r²SCAN with HSE06 band edges predicts that a substitutional cobalt impurity at the scandium site in YScO3 (space group P6_3cm, #185) has a unpaired electrons (charge +2) of 4, a unpaired electrons (charge +1) of 3, a unpaired electrons (charge -1) of 3 and a unpaired electrons (charge -2) of 2.
r²SCAN+rVV10 with HSE06 band edges gives F on O's site in ZrMo2O8 (space group C2/m) (site 4i at 0.39 0 0.63) (remark: further charges may be stable) a unpaired electrons (charge +1) of 0.00 and a unpaired electrons (charge 0) of 1.
r²SCAN with HSE06 band edges gives a substitutional nitrogen impurity at the oxygen site in double perovskite Sr2InTaO6 (Wyckoff position 4e at (0.26, 0.71, 0.04)) a unpaired electrons (charge +3) of 0.00, a unpaired electrons (charge +2) of 1, a unpaired electrons (charge 0) of 1 and a unpaired electrons (charge -1) of 0.00.
r²SCAN with HSE06 band edges predicts that Al on Zr's site in Ba3Zr2O7 (space group I4/mmm) (remark: further charges may be stable) has a unpaired electrons (charge 0) of 1 and a unpaired electrons (charge -1) of 0.00.
r²SCAN with HSE06 band edges predicts that a tantalum vacancy defect in NaBa3TaO6 (space group R-3c, #167) (remark: further charges may be stable) has a unpaired electrons (charge +2) of 1, a unpaired electrons (charge +1) of 0.00, a unpaired electrons (charge 0) of 1, a unpaired electrons (charge -1) of 0.00, a unpaired electrons (charge -3) of 0.00 and a unpaired electrons (charge -4) of 1.
r²SCAN+rVV10 with HSE06 band edges predicts that a substitutional cobalt impurity at the magnesium site in Mg3CdTe4 (space group P-4m2, #115) (2f site at (0.5, 0.5, 0.25)) has a unpaired electrons (charge +1) of 4, a unpaired electrons (charge 0) of 3 and a unpaired electrons (charge -1) of 2.
r²SCAN with HSE06 band edges gives O on F's site in BaAl(BO3)F2 (space group P-62c) a unpaired electrons (charge +1) of 0.00, a unpaired electrons (charge 0) of 1 and a unpaired electrons (charge -1) of 0.00.
r²SCAN with HSE06 band edges predicts that a strontium vacancy defect in Sr(SCN)2 (space group C2/c, #15) (remark: further charges may be stable) has a unpaired electrons (charge 0) of 0.00, a unpaired electrons (charge -1) of 1 and a unpaired electrons (charge -2) of 0.00.
r²SCAN with HSE06 band edges predicts that S on O's site in HfAs8O18 (space group C2/c) (site 8f at 0.2 0.44 0.56) (remark: further charges may be stable) has a unpaired electrons (charge +4) of 0.00, a unpaired electrons (charge +3) of 1, a unpaired electrons (charge +2) of 0.00, a unpaired electrons (charge +1) of 1 and a unpaired electrons (charge 0) of 0.00.
r²SCAN with HSE06 band edges gives a substitutional lithium impurity at the magnesium site in Mg4ZnO5 (space group C2/m, #12) (Wyckoff position 4i (0.2, 0, 0.8)) (remark: further charges may be stable) a unpaired electrons (charge 0) of 1 and a unpaired electrons (charge -1) of 0.00.
r²SCAN with HSE06 band edges predicts that a substitutional sulfur impurity at the fluorine site in rutile MgF2 (space group P4_2/mnm, #136) (remark: further charges may be stable) has a unpaired electrons (charge +3) of 0.00, a unpaired electrons (charge +1) of 0.00, a unpaired electrons (charge 0) of 1 and a unpaired electrons (charge -1) of 0.00.
r²SCAN with HSE06 band edges predicts that Zr on La's site in SrLa2O4 (space group Fd-3m) (remark: further charges may be stable) has a unpaired electrons (charge +1) of 0.00 and a unpaired electrons (charge 0) of 1.
r²SCAN+rVV10 with HSE06 band edges gives a substitutional manganese impurity at the tin site in orthorhombic SnSe (space group Pnma, #62) a unpaired electrons (charge 0) of 5.
r²SCAN with HSE06 band edges predicts that an oxygen interstitial in Ca2Ta2O7 (space group C2/m, #12) has a unpaired electrons (charge +2) of 0.00, a unpaired electrons (charge +1) of 1, a unpaired electrons (charge 0) of 0.00, a unpaired electrons (charge -1) of 1 and a unpaired electrons (charge -2) of 0.00.
r²SCAN with HSE06 band edges predicts that the cobalt interstitial in 4H-SiC has a unpaired electrons (charge +3) of 0.00, a unpaired electrons (charge +2) of 1, a unpaired electrons (charge +1) of 2, a unpaired electrons (charge 0) of 1 and a unpaired electrons (charge -1) of 0.00.
r²SCAN with HSE06 band edges predicts that an oxygen vacancy defect in Sr3P6O6N8 (space group P-3, #147) (remark: further charges may be stable) has a unpaired electrons (charge +2) of 0.00, a unpaired electrons (charge +1) of 1 and a unpaired electrons (charge 0) of 0.00.
r²SCAN with HSE06 band edges predicts that a magnesium antisite on the gallium site in MgGa2O4 (space group P4_122, #91) (at (0.5, 0.24, 0) on the 4b Wyckoff position) has a unpaired electrons (charge +1) of 0.00, a unpaired electrons (charge 0) of 1 and a unpaired electrons (charge -1) of 0.00.
r²SCAN with HSE06 band edges gives a phosphorus vacancy defect in Ga3AlP4 (space group I-42m, #121) (remark: further charges may be stable) a unpaired electrons (charge +3) of 0.00, a unpaired electrons (charge +1) of 0.00, a unpaired electrons (charge 0) of 1, a unpaired electrons (charge -1) of 0.00, a unpaired electrons (charge -2) of 1 and a unpaired electrons (charge -3) of 0.00.
r²SCAN+rVV10 with HSE06 band edges predicts that a substitutional nickel impurity at the magnesium site in MgCd3Se4 (space group P-43m, #215) has a unpaired electrons (charge +1) of 3, a unpaired electrons (charge 0) of 2 and a unpaired electrons (charge -1) of 1.
r²SCAN with HSE06 band edges predicts that a substitutional potassium impurity at the barium site in BaCa(CO3)2 (space group P2_1/m, #11) (remark: further charges may be stable) has a unpaired electrons (charge 0) of 1 and a unpaired electrons (charge -1) of 0.00.
r²SCAN+rVV10 with HSE06 band edges predicts that a magnesium vacancy defect in pyrite-type MgTe2 (remark: further charges may be stable) has a unpaired electrons (charge 0) of 0.00, a unpaired electrons (charge -1) of 1 and a unpaired electrons (charge -2) of 0.00.
r²SCAN with HSE06 band edges predicts that a substitutional zirconium impurity at the lanthanum site in β-La2WO6 (space group P2_12_12_1, #19) (site at 0.07 0.08 0.92, multiplicity 4, Wyckoff letter a) (remark: further charges may be stable) has a unpaired electrons (charge +2) of 1, a unpaired electrons (charge +1) of 0.00 and a unpaired electrons (charge 0) of 1.
r²SCAN+rVV10 with HSE06 band edges gives a substitutional silicon impurity at the aluminum site in In2AlSb3 (space group I-4m2, #119) a unpaired electrons (charge +1) of 0.00 and a unpaired electrons (charge 0) of 1.
r²SCAN+rVV10 with HSE06 band edges predicts that a substitutional chromium impurity at the calcium site in Sr2CaP2 (space group Ibam, #72) has a unpaired electrons (charge +2) of 2, a unpaired electrons (charge +1) of 3, a unpaired electrons (charge 0) of 4 and a unpaired electrons (charge -1) of 5.